r²SCAN run on BaSrSi (Pnma), (100) surface, ending in Ba over Sr (remark: The ionisation energy lies outside the usual range, so it may be wrong) finished: outer atoms move out from slab middle (Ba) = -0.28 Å
r2SCAN with HSE06 band edges run on O5 S1 Sn2 (P-421c), point defect O_i finished: zero phonon line (hole capture at charge -2) = 2.33 eV, relaxation energy (hole capture at charge -2) = 1.60 eV, emission peak if radiative (hole capture at charge -2) = 0.73 eV, emission width at 300 K (hole capture at charge -2) = 0.71 eV
r2SCAN+rVV10 with HSE06 band edges run on Cd3 Se4 Zn1 (P-43m), point defect Al_Zn finished: transition level above valence band (+1/0) = 1.68 eV, transition level below conduction band (+1/0) = 0.02 eV
r²SCAN run on BaCuScS3 (Cmcm), (130) surface, ending in Cu over Ba finished: outer atoms move out from slab middle (Cu) = -0.45 Å
r2SCAN with HSE06 band edges run on Ga4SnO7 (Pmn21), O vacancy, site 4b at 0.14 0.18 0.65, in the growth that favours it most (remark: further charges may be stable) finished: formation energy with Fermi level at valence band top (charge +2) = -2.67 eV, formation energy with Fermi level at valence band top (charge 0) = 0.45 eV
r²SCAN run on diamond (C), Al_C–S_C finished: transition level above valence band (+1/0) = 3.41 eV, transition level above valence band (0/-1) = 3.95 eV
r²SCAN run on C2 Ca1 O4 (Pmna), small electron polaron (remark: the carrier may be free) finished: trapping energy = 1.24 eV, level below conduction band = 2.54 eV, distortion energy = 1.30 eV
r2SCAN with HSE06 band edges run on Ag1 Cu1 Ge1 Hg1 S4 (I-4), point defect N_S, growth conditions giving the lowest defect formation energy finished: formation energy with Fermi level at valence band top (charge +2) = 3.38 eV, formation energy with Fermi level at valence band top (charge -1) = 3.66 eV